Simulation summary

* clean Mo(110), Hf atom (in C6H18HfN3; bonded to 3 N, and to 2 Mo of the surface) of the adsorbed product of the step Hf(NMe2)4 → Hf(NMe2)3* + NMe2*, coverage 0.89 per nm²: PBEsol ΔSCF on r²SCAN+rVV10 geometries (remark: its lab check passed, but had no case like this; its calibration, in a metal, may not carry over; the product may have lower forms; less sure for a transition metal in a compound) EB(Hf 4f7/2) (EF = 0, calibrated to one experimental line) 14.77 eV
* InGaZnO4 (amorphous, quench rate = 270 K/ps), O atom (bonded to 1 In, 1 Ga and 2 Zn; to 1 In, 1 Ga and 1 Zn without the defect; 3.12 Å from the defect) at an O vacancy holding one H (charge -1; as H on metal; the missing O was bonded to 2 In and 2 Zn; nearest metals Zn at 1.9 Å, In at 2.0 Å, In at 2.5 Å, Zn at 2.8 Å and In at 3.5 Å): r²SCAN (remark: not checked against measurements; a learned potential made the glass; metals trap two of the electrons, and in HSE06 such forms are almost never as stable as charge +1; includes a lasting rearrangement of the glass; without the cell's charged background, about 0.2 eV higher per unit of positive charge; with the core hole its sign may differ) initial-state O 1s core-level shift (CLS) from the mean O binding energy in the defect-free film 0.15 eV, initial-state oxygen 1s core-electron binding energy minus that of the same atom without the defect 0.10 eV
* LiRhIn2 (Fm-3m), averaged over orientations, single crystal with fully diffuse surfaces: r²SCAN + SOC + a Boltzmann size-effect model (remark: not checked against measurements; its bulk resistivity comes from a calculation that missed its lab check) electrical resistivity as a 5 nm thin film at 295 K 17.9 uOhm cm, electrical resistivity as a 10 nm thin film at 295 K 13.5 uOhm cm, electrical resistivity as a 20 nm thin film at 295 K 11.2 uOhm cm, electrical resistivity as a 50 nm thin film at 295 K 9.76 uOhm cm
* otherwise clean Si(001)-2×1, reaction Si2H5* → SiH2* + SiH3* (decomposition of an adsorbed fragment; the group's SiH3 moves to a surface Si atom that is three or more bonds from its site, and its Si atom bonds to a surface Si atom that is bonded to its site) at neighbouring atoms of two dimers in one row (Si-Si2H5 and Si-H), 2.36 nm² cell: r²SCAN+rVV10 (remark: a bare dimer is flat rather than buckled in some state; an unconfirmed saddle) zero-point correction to the activation barrier -0.06 eV
* gas-phase reaction Mo(OiPr)6 → Mo(OH)(OiPr)5 + propene: ωB97M(2)//PBE0-D3(BJ) (remark: not checked against measurements) single-step barrier height in enthalpy at 298 K 219.1 kJ mol⁻¹
* amorphous In-Ga-Zn-O (In:Ga:Zn = 2:1:1), Zn atom (bonded to 4 O at 1.89 to 2.25 Å), defect-free, quenched sample 7: r²SCAN with semicore states (remark: such values missed their lab check; a learned potential made the glass) C_Q(⁶⁷Zn) -34.4 MHz
* Ir (Fm-3m, No. 225), pair of carbon and nitrogen interstitials, 108-site supercell, 2.16 Å apart, sharing 3 host neighbours, C beside 6 Ir, N beside 4 Ir: r²SCAN relaxation volume difference ΔΩ_rel (pair minus sum of isolated defects) 0.3 Å^3, maximum displacement d_max of the host atoms 0.38 angstrom, C Bader charge -0.54 e, closest C-Ir contact 1.95 angstrom, N Bader charge -0.82 e, closest N-Ir contact 1.84 angstrom
* bare RuAl (110) substrate, reacted GeCl4 (split into ClGe (on Ru) and 3 × Cl (on Al and Ru)), coverage 1.00 per nm²: r²SCAN on r²SCAN+rVV10 geometries (remark: other products may be lower) Φ (with adsorbate) 5.11 eV
* the Σ83 (735)[11-2] symmetric tilt grain boundary in rock-salt TiC: PBEsol (remark: not checked against measurements) grain boundary energy 2.625 J m⁻²
* CH2NCH2/Cu(111): rev-vdW-DF2 Bader charge on the adsorbate (net) -0.36 e, ΔΦ_ads at an area of 0.9 nm² per adsorbate -0.56 eV, highest harmonic wavenumber of the adsorbate 3059 cm-1
* P21/c ZrO2 co-doped with 6.25% La on the cation sublattice and 3.12% H on the anion sublattice, stress-free, one quasi-random Zr30La2O62H2 cell: r²SCAN+rVV10 monoclinic cell angle 98.5 degrees, volume per cation 35.54 Å^3
* (101) surface of α-cristobalite SiO2 with a single-silanol density of 4.9 nm⁻², etch step (*O)2(*S)SiF + HF(g) + H2O(g) → (*O)2SiF2 + *SH + H2O(g) (HF breaking the Si-S back bond, with H2O as the proton's relay; S in place of one of the site's O neighbours), 1.63 nm² cell: HSE06-D3(BJ)//r²SCAN+rVV10 with a CCSD(T) cluster correction (remark: not checked against measurements) co-adsorption energy of the two reactant molecules (negative if bound) -1.23 eV, energy of reaction for infinitely separated reactants and products -0.08 eV, ΔE (separated reactants → adsorbed products) -0.45 eV, energy required to desorb the volatile reaction product 0.37 eV
* the gas-phase reaction [CH3][N]1[SiH]2[N]([CH3])[C]12[CH3] → [CH3][N]1[Si]2[N]([CH3])[C]12[CH3] + H: rev-vdW-DF2//PBE0-D3(BJ) (remark: not checked against measurements) ΔrH(298 K) 298.7 kJ mol⁻¹
* amorphous In-Ga-Zn-O (In:Ga:Zn = 1:2:1), H atom (neighbours Zn at 1.68 Å (which has 4 O), In at 1.82 Å (5 O); nearest O at 2.45 and 2.65 Å) at an O vacancy holding one H (charge 0; as H on metal; the missing O was bonded to 1 In, 1 Ga and 1 Zn; nearest metals In at 2.0 Å, Zn at 2.1 Å, Ga at 2.5 Å, Ga at 3.2 Å and Zn at 3.5 Å): r²SCAN (remark: not checked against measurements; a learned potential made the glass; this form is never the stable one in HSE06) ¹H isotropic hyperfine coupling constant 7.3 MHz, ¹H A-tensor principal value (smallest by absolute value) 6.0 MHz, middle eigenvalue of the ¹H hyperfine matrix (ordered by magnitude) 6.7 MHz, ¹H HFCC (largest-magnitude principal component) 9.2 MHz
* Mg in place of Ga paired with O in place of N at the 180° domain wall on (21-30) in wurtzite GaN, an IDB* with a kink every 2½ cells, whose step moves those kinks, charge 0, defect at (0.333, 0.667, 0) and (-0.333, 0.333, 0) of the non-polar parent's cell, one defect per 87 Å² of wall: r²SCAN+rVV10 (remark: not checked against measurements) defect–domain-wall binding energy (positive = attractive) 0.252 eV, magnitude of the energy change of the defect from one domain to the other 0.000 eV
* dissociative ionization of gaseous GaH2(OH) into GaH(OH) + H⁺ + 2 e⁻ by electron impact: ωB97M-V//ωB97X-D3(BJ) (remark: not checked against measurements) thermochemical reaction threshold ΔE(0 K) 16.79 eV
* dissociative ionization of gaseous BOCl2 into BOCl + Cl⁺ + 2 e⁻ by electron impact: ωB97M-V//ωB97X-D3(BJ) (remark: not checked against measurements) thermochemical reaction threshold ΔE(0 K) 14.09 eV
* HN(CH3)2 on Si/Ti-terminated Ti5Si3(0001): detailed balance with unit sticking on rev-vdW-DF2 (remark: this method missed its lab check on binding energies; the program warned about an electronic state) base-10 logarithm of the desorption rate constant in s⁻¹ at 200 °C 2.8, base-10 logarithm of the desorption rate constant in s⁻¹ at 300 °C 5.2, base-10 logarithm of the desorption rate constant in s⁻¹ at 400 °C 6.8
* noncentrosymmetric orthorhombic Pca2₁ polymorph of HfO2, (001) film at 0% biaxial strain, single domain, axis 1 the long one and 3 along the polarization as counted from fluorite: r²SCAN (remark: not checked against measurements) effective thin-film piezoelectric coefficient d33,f (substrate-clamped, along the surface normal) -3.11 pm/V
* amorphous InGaZnO4 capped with amorphous Al2O3, In atom (bonded to 5 O at 2.00 to 2.43 Å; 2.1 Å from the defect's centre; 1.1 Å into the amorphous InGaZnO4 from the interface) at an O vacancy (charge +2; 0.4 Å into the amorphous Al2O3 from the interface) in a stack: PBEsol ΔSCF on HSE06 geometries (remark: atoms' shifts narrowly missed their lab check; one small model of the interface; includes a wider rearrangement of the stack; atoms move off their sites) defect-induced shift in the In 3d binding energy of the same atom -0.01 eV, In 3d binding-energy shift excluding final-state screening, vs. the same atom with no defect -0.01 eV, In 3d chemical shift due to final-state effects, relative to the same atom in the defect-free system 0.00 eV
* clean Ru(0001), reaction thiophene → C4H3S* + H* (by C-H scission), 1.01 nm² cell, gas at 10 Pa: transition-state theory on r²SCAN+rVV10 (remark: this method missed its lab check on sticking probabilities; assumes that the H is carried off; with estimated vibrations) log10 of the net turnover frequency in s⁻¹ at 150 °C, neglecting competing reactions 4.2, log10 of the net turnover frequency in s⁻¹ at 250 °C, neglecting competing reactions 4.4, log10 of the net turnover frequency in s⁻¹ at 350 °C, neglecting competing reactions 4.4, log10 of the net turnover frequency in s⁻¹ at 450 °C, neglecting competing reactions 4.3
* intermediate of the gas-phase ligand exchange Rh(cod)Cp + Al(CH3)3 → Rh(CH3)(cod) + Al(CH3)2Cp, singlet, with both the old and the new bonds; cod: 1,5-cyclooctadiene: ωB97M-V//ωB97X-D3(BJ) (remark: not checked against measurements) enthalpy relative to the separated reactants at 298 K 20.1 kJ mol⁻¹
* dissociation of adsorbed PF into adsorbed F and P on Al/Ir-terminated IrAl(110): harmonic transition-state theory on RPBE//rev-vdW-DF2 (remark: the saddle has no imaginary mode on a rigid slab; the saddle is mainly another motion than the bond's breaking) log10 of the reverse rate constant in s⁻¹ at 300 °C, per site at unit coverages 9.5
* B2 PdBe (Pm-3m): r²SCAN (remark: not checked against measurements; the lattice has imaginary phonons at 295 K in one or more functionals) total Fermi surface area, summed over both spins 38.4 Å⁻², Fermi velocity averaged over the Fermi surface 8.67 ×10⁵ m/s, electronic density of states at the Fermi energy, N(EF) 0.514 states/(eV atom)